Computed values

Crystal & Symmetry & Functional & Valence-band spin-splitting energy [meV] & Spin-splitting coefficient α$_{VB}$ [eV Å] & Spin splitting Δ$_{CB}$ [meV] & Conduction-band spin-splitting constant α [eV Å] \\
\hline
trigonal Rb$_3$TlCr$_2$O$_8$ & No. 164 & r²SCAN with spin–orbit coupling & 0.00 & 0.00 & 0.00 & 0.00 \\